compound & space group & system & theory & remark & result \\
\hline
C & Fd-3m & Ge on C's site next to interstitial C, charge -2, Cs symmetry, local vibrational mode: the highest of 5 found about its light atoms, mainly a stretch of C-C & DFT-r2SCAN & the defect has a further local mode, which wasn't calculated & fraction of the mode's kinetic energy localized on the defect's C atom 0.58; squared amplitude of the mode's normalized mass-weighted eigenvector on one C atom 1.33 Å from the defect's C 0.35; squared amplitude of the mode's normalized mass-weighted eigenvector on one C atom 1.37 Å from the defect's C 0.06; displacement angle θ relative to ⟨100⟩ (defect C) 27 degrees \\
Cu2O & Pn-3m & Na on Cu's site next to interstitial H, charge +1, C1 symmetry, local vibrational mode: the 5th highest of 6, mostly of atoms other than the defect's H, in a phonon gap & DFT-r2SCAN & the structure may be metastable in r2SCAN & fraction of the mode's kinetic energy on one O atom 0.98 Å from the defect H atom 0.69; fractional contribution to the mode kinetic energy from a Cu atom in the neighbourhood of the defect 0.07; fraction of the mode's kinetic energy localized on the defect's H atom 0.05; mode KE fraction on one Na (2.22 Å from defect H) 0.03 \\
monoclinic gallium(III) oxide & - & N incorporated on the O sublattice neighboring Zn incorporated on the Ga sublattice (N_O–Zn_Ga), charge +3, at a 4-fold site of Ga and a 3-fold site of O, C1 but nearly Cs symmetry, local vibrational mode: the highest of 2 & DFT-r2SCAN & - & fraction of the mode's kinetic energy localized on the defect's N atom 0.60; KE(O)/KE(mode) for O at 1.38 Å from defect N (higher ratio of 2 such atoms) 0.20; proportion of the vibrational mode's kinetic energy carried by an O neighbour 1.38 Å away from the N of the defect (lesser share of 2 such neighbours) 0.19 \\
zinc blende gallium arsenide & - & Ga-on-As antisite defect neighboring N incorporated on the As sublattice (Ga_As–N_As), charge -2, Cs symmetry, local vibrational mode: the 2nd highest of 3 & DFT-r2SCAN & - & fraction of the mode's kinetic energy localized on the defect's N atom 0.94; displacement angle θ relative to ⟨110⟩ (defect N) 0 degrees \\
cubic gallium phosphide & - & P-on-Ga antisite defect (P_Ga), charge +1, Td symmetry, local vibrational mode: the highest of 2, mostly of atoms other than the defect's P, in a phonon gap & DFT-r2SCAN & the cell may be too small & fraction of the mode's kinetic energy on one P atom 2.34 Å from the defect P (larger fraction of 2 such atoms) 0.22; fraction of the mode's kinetic energy on one P atom 2.33 Å from the defect P (larger fraction of 2 such atoms) 0.21; mode localisation by kinetic energy fraction on the more weakly participating of 2 P neighbours 2.33 Å from the defect's P 0.21; mode localisation by kinetic energy fraction on the more weakly participating of 2 P neighbours 2.34 Å from the defect's P 0.19 \\
hexagonal gallium nitride & - & B incorporated on the Ga sublattice neighboring Li incorporated on the Ga sublattice (B_Ga–Li_Ga), charge -1, C1 symmetry, local vibrational mode: the 2nd highest of 9 & DFT-r2SCAN & may lie within the host's longitudinal optical band & fraction of the mode's kinetic energy localized on the defect's B atom 0.36; fraction of the mode's kinetic energy on one N atom 1.66 Å from the defect B atom 0.11; fraction of the mode's kinetic energy on one N atom 1.60 Å from the defect B atom 0.09; fraction of the mode's kinetic energy on one N atom 1.67 Å from the defect B atom 0.05; fraction of the mode's kinetic energy on one N atom 1.65 Å from the defect B atom 0.05; KE(N)/KE(mode) for N at 1.96 Å from defect Li (higher ratio of 2 such atoms) 0.05 \\
zinc blende Si0.5Ge0.5 & F-43m, no. 216 & P incorporated on the Si sublattice neighboring an interstitial F atom (P_Si–F_i), an ordered alloy, charge 0, Cs symmetry, local vibrational mode: the 3rd highest of 7, in a phonon gap & DFT-r2SCAN & - & fraction of the mode's kinetic energy localized on the defect's P atom 0.71; fraction of the mode's kinetic energy on a Ge atom 2.44 Å from the defect's P atom (larger fraction of 2 such atoms) 0.04; fraction of the mode's kinetic energy on a Ge atom 2.44 Å from the defect's P atom (smaller fraction of 2 such atoms) 0.04; displacement angle θ relative to ⟨110⟩ (defect P) 1 degrees \\
hexagonal germania & - & N incorporated on the O sublattice neighboring P incorporated on the Ge sublattice (N_O–P_Ge), charge 0, C1 symmetry, local vibrational mode: the 4th highest of 7, in a phonon gap & DFT-r2SCAN & - & fraction of the mode's kinetic energy localized on the defect's P atom 0.29; kinetic energy distribution (KED) fraction for the most strongly contributing of 3 O atoms located 1.58 Å from the defect P 0.25; fraction of the mode's kinetic energy on an O atom 1.58 Å from the defect's P (2nd largest fraction among 3 such atoms) 0.14; proportion of the vibrational mode's kinetic energy carried by an O neighbour 1.58 Å away from the P of the defect (3rd greatest share of 3 such neighbours) 0.14; fractional contribution to the mode kinetic energy from a Ge atom in the neighbourhood of the defect 0.06; fraction of the mode's kinetic energy localized on the defect's N atom 0.04 \\
bixbyite In2O3 & Ia-3 & Sn on In's site next to interstitial O, charge +1, C1 symmetry, local vibrational mode: the only one found about its light atoms, mainly a stretch of O-O & DFT-r2SCAN & - & fraction of the mode's kinetic energy localized on the defect's O atom 0.51; normalised kinetic energy distribution (KED) weight in the mode for a neighbouring O atom 1.48 Å away from the defect's O 0.48; displacement angle θ relative to ⟨111⟩ (defect O) 15 degrees \\
diamond-cubic germanium & Fd-3m, no. 227 & substitutional B impurity neighboring an interstitial Li atom (B_Ge–Li_i), at the measured lattice, charge 0, C3v symmetry, local vibrational mode: the highest of 4, mainly a stretch of Ge-B & DFT-r2SCAN & may depend on the cell's size and k-points & fraction of the mode's kinetic energy localized on the defect's B atom 0.91; fraction of the mode's kinetic energy localized on the defect's Li atom 0.04; mode KE fraction on one Ge (2.15 Å from defect B) 0.04; displacement angle θ relative to ⟨111⟩ (defect B) 0 degrees \\
hafnia & Pca2_1, no. 29 & Mg incorporated on the Hf sublattice neighboring N incorporated on the O sublattice (Mg_Hf–N_O), charge +2, at a 3-fold site of O, C1 symmetry, local vibrational mode: the 2nd highest of 2, an asymmetric O-N-O stretch & DFT-r2SCAN & - & fraction of the mode's kinetic energy localized on the defect's N atom 0.59; fraction of the mode's kinetic energy on one O atom 1.37 Å from the defect N atom 0.21; fraction of the mode's kinetic energy on one O atom 1.35 Å from the defect N atom 0.14 \\
wurtzite zinc oxide & P6_3mc, no. 186 & Cu incorporated on the Zn sublattice neighboring Si incorporated on the Zn sublattice (Cu_Zn–Si_Zn), charge +2, C1 symmetry, local vibrational mode: the 2nd highest of 4 & DFT-r2SCAN & - & fraction of the mode's kinetic energy localized on the defect's Si atom 0.45; KE(O)/KE(mode) for O at 1.67 Å from defect Si (higher ratio of 2 such atoms) 0.28; proportion of the vibrational mode's kinetic energy carried by an O neighbour 1.67 Å away from the Si of the defect (lesser share of 2 such neighbours) 0.24; polar angle θ of the displacement relative to c (defect Si) 89 degrees \\
BN & F-43m & interstitial B, charge 0, C2v symmetry, local vibrational mode: the 2nd highest of 3, mostly of atoms other than the defect's B & DFT-r2SCAN & may lie within the host's longitudinal optical band & fraction of the mode's kinetic energy on one N atom 1.27 Å from the defect B atom 0.43; fraction of the mode's kinetic energy on a nearby B atom (larger contribution of 2 such atoms) 0.22; squared amplitude of the normalized mass-weighted eigenvector on a nearby B atom (smaller value of 2 such atoms) 0.21 \\
zinc blende indium phosphide & - & Be incorporated on the In sublattice neighboring a vacancy on the P sublattice (Be_In–V_P), charge +2, C3v symmetry, local vibrational mode: the 4th highest of 4 found about its light atoms, 2-fold degenerate, in a phonon gap & DFT-r2SCAN & the defect has a further local mode, which wasn't calculated; further local modes may be missing & fraction of the mode's kinetic energy on a P atom 2.16 Å from the defect's Be atom (largest fraction among 3 such atoms) 0.21; squared amplitude of the normalized mass-weighted eigenvector on a P atom 2.16 Å from the defect Be, 2nd largest of 3 such values 0.21; fraction of the mode's kinetic energy on a P atom 2.16 Å from the defect's Be atom (3rd largest fraction among 3 such atoms) 0.20; fraction of the mode's kinetic energy localized on the defect's Be atom 0.10 \\
bixbyite scandia & - & interstitial H atom neighboring an interstitial H atom (H_i–H_i), charge 0, C1 symmetry, local vibrational mode: the highest of 4, mainly a stretch of H-H & DFT-r2SCAN & the structure may be metastable in r2SCAN & kinetic energy distribution (KED) fraction for one of the two H atoms in the defect 0.52; proportion of the vibrational mode's kinetic energy carried by the other atom of the defect's H pair 0.48; angle between ⟨110⟩ and the displacement of one of the two H atoms in the defect 11 degrees \\
monoclinic ZrO2 & P21/c & C on O's site next to Ca on Zr's site, charge +4, at a 3-fold site of O, C1 symmetry, local vibrational mode: the highest of 4 & DFT-r2SCAN & - & fraction of the mode's kinetic energy localized on the defect's C atom 0.72; fraction of the mode's kinetic energy on one O atom 1.27 Å from the defect C atom 0.21; fraction of the mode's kinetic energy on one O atom 1.29 Å from the defect C atom 0.06 \\
cubic Y2O3 & Ia-3 & Al on Y's site next to N on O's site, charge +3, C1 symmetry, local vibrational mode: the 2nd highest of 6 & DFT-r2SCAN & - & fraction of the mode's kinetic energy on one O atom 1.76 Å from the defect Al atom 0.44; fraction of the mode's kinetic energy localized on the defect's Al atom 0.39; fraction of the mode's kinetic energy on one O atom 1.77 Å from the defect Al atom 0.11; displacement angle θ relative to ⟨110⟩ (defect Al) 6 degrees \\
4H-silicon carbide & - & Al incorporated on the Si sublattice neighboring a vacancy on the C sublattice (Al_Si–V_C), 4H polytype, charge -1, Cs symmetry, local vibrational mode: the only one, mostly of atoms other than the defect's Al, in a phonon gap & DFT-r2SCAN & the ground state's spin is unsure & mode KE fraction on one C (2.04 Å from defect Al) 0.63; fractional contribution to the mode kinetic energy from a Si atom in the neighbourhood of the defect 0.08; fraction of the mode's kinetic energy localized on the defect's Al atom 0.04 \\
CaF2 & Fm-3m & vacancy of Ca next to interstitial H, charge -1, C2v symmetry, local vibrational mode: the 4th highest of 4, mostly of atoms other than the defect's H & DFT-r2SCAN & - & fraction of the mode's kinetic energy on one F atom 1.16 Å from the defect H atom 0.50; fraction of the mode's kinetic energy on one F atom 1.15 Å from the defect H atom 0.48 \\